At the BEEF-vdW on rev-vdW-DF2 geometries level, an ordered monolayer of the phosphonic acid C10H6F17O3P (R-PO(OH)2 → RPO3* + H2, R = 1H,1H,2H,2H-perfluorodecyl) on bare Cu(100) (3.16 molecules per nm², 1 per cell) (remark: this kind of calculation missed its lab check; such changes were mostly too negative) shows a work-function modification Δϕ due to the coating of 1.87 eV.